| crystal | symmetry | case | functional | remark | result |
|---|---|---|---|---|---|
| In2Ga3P3As2 | R3m | - | r2SCAN+D3(BJ)-ATM+SOC | - | hole mass (harmonic mean over directions) 0.172 m_e |
| LaLu2F3At6 | Cm | - | BEEF-vdW | - | hole mass (harmonic mean over directions) 0.503 m_e |
| Cs5CuO2Te | P4/mmm | - | LDA | doubtful | hole mass (harmonic mean over directions) 2.189 m_e |
| monoclinic As6 Mg4 Ta1 V1 | Cm, #8 | - | OFR2 | - | hole mass (harmonic mean over directions) 0.584 m_e |
| hexagonal Cu2 La1 O4 Y1 | P6̄m2, #187 | 2/2 SL | PBEsol | doubtful | hole mass (harmonic mean over directions) 2.352 m_e |
| I4BrF3 | Imm2 | - | rVV10 | - | hole mass (harmonic mean over directions) 1.055 m_e; shear modulus (Hill average) 4.47 GPa; Young's modulus (Hill average) 12.05 GPa; highest zone-centre vibration of the computed cell 392.5 cm⁻¹; energy of mixing from IBr and IF in the Cmcm structure -12.62 meV/atom; Poisson's ratio (Hill average) 0.347 |
| tetragonal Ag2 Cu1 P1 S4 | I4̄, #82 | - | TASK | - | hole mass (harmonic mean over directions) 0.939 m_e |
| cubic As4 Hf1 Ir4 Zr3 | P4̄3m, #215 | - | r2SCAN | - | hole mass (harmonic mean over directions) 0.177 m_e; highest zone-centre vibration of the computed cell 249.8 cm⁻¹; energy of mixing from ZrIrAs and HfIrAs in the F-43m structure -0.366 meV/atom |